{"compound": "Co6TiGe6 (10-11)", "space_group": "P6/mmm", "system": "thickness t = 7.6 Å", "method": "DFT-LDA", "work function [eV]": 4.8}
{"compound": "CuAu (100)", "space_group": "Pmmn", "system": "thickness t = 5.6 Å", "method": "DFT (PBEsol)", "work function [eV]": 4.8}
{"compound": "Co3Ir", "space_group": "P63/mmc", "system": "(0001) surface, 8.2 Å film", "method": "r2SCAN+rVV10", "work function [eV]": 5.2}
{"compound": "NiPdGe2 (100)", "space_group": "Pmn2_1", "system": "thickness t = 3.6 Å", "method": "DFT (PBE)", "work function [eV]": 4.8}
{"compound": "anti-NiAs-type niobium nitride (10-10)", "system": "thickness t = 5.1 Å", "method": "r2SCAN meta-GGA", "work function [eV]": 3.6, "experimental value": "NbN (phase not stated): work function = 3.92 eV"}
{"compound": "W2Si3Ge", "space_group": "Amm2", "system": "(010) surface, 9.1 Å film", "method": "optB86b-vdW", "work function [eV]": 4.6}
{"compound": "zinc-blende FeN", "space_group": "F-43m", "system": "(110) surface, 10.3 Å film", "method": "DFT (PBEsol)", "remark": "doubtful", "work function [eV]": 5.2}
{"compound": "YSc4N5 (100)", "space_group": "C2/m", "system": "thickness t = 4.7 Å", "method": "DFT (PBE)", "work function [eV]": 3.8}
{"compound": "Ti3CN2 (100)", "space_group": "C2/m", "system": "thickness t = 13.5 Å", "method": "r2SCAN meta-GGA", "work function [eV]": 3.5}
{"compound": "palladium diantimonide (PdSb2)", "space_group": "Pa-3", "system": "(001) slab, thickness t = 9.7 Å", "method": "rev-vdW-DF2", "work function [eV]": 4.4}
{"compound": "hexagonal close-packed strontium (10-10)", "system": "thickness t = 3.6 Å", "method": "DFT (PBEsol)", "work function [eV]": 2.7, "experimental value": "Sr (Fm-3m): work function = 2.74 eV (mean of literature values, surface cleanliness less certain)"}
{"compound": "AlAg (11-20)", "space_group": "P-6m2", "system": "thickness t = 5.8 Å", "method": "WC", "work function [eV]": 3.9}
{"compound": "YB2C2 (101)", "space_group": "P4/mbm", "system": "thickness t = 7.3 Å", "method": "DFT (PBEsol)", "work function [eV]": 3.5}
{"compound": "Cd3Ca", "system": "(111) film, about 13 Å thick, with bismuth in place of the outermost calcium", "method": "revPBE", "work function [eV]": 3.7}
{"compound": "Fe2S3", "space_group": "R-3c", "system": "(0001) surface, 4.6 Å film", "method": "r2SCAN+rVV10", "remark": "doubtful", "work function [eV]": 5.8}
{"compound": "TiSi", "system": "(100) film, about 10 Å thick, with C for the outermost Si", "method": "WC", "work function [eV]": 2.3}